According to DFT-HSE06, Sr4Au4BiSb (P4/m) (remark: doubtful: it includes the strain energy of another functional's geometry) has an energy of mixing from Sr2Au2Bi and Sr2Au2Sb in the P4/mbm structure of 3.103 meV/atom.
According to DFT-PBEsol, a substitutional Cr impurity at the Si site in γ-Ni2SiO4 (1-in-4 replacement) (remark: doubtful) has a theoretical widest gap near the Fermi level of 0.279 eV and a theoretical gap between filled and empty levels of 0.279 eV.
At the DFT-PBEsol level, the ordered Cd0.25Hg0.5Zn0.25S (100) surface (I-42m) (14.3 Å thick) shows a theoretical smallest direct gap of 0.766 eV.
At the DFT-PBEsol level, a substitutional As impurity at the Sn site in RhSn2 (I4/mcm) (25% As doping) shows a density of states within about 0.4 eV of the Fermi level of 0.444 states/eV per atom.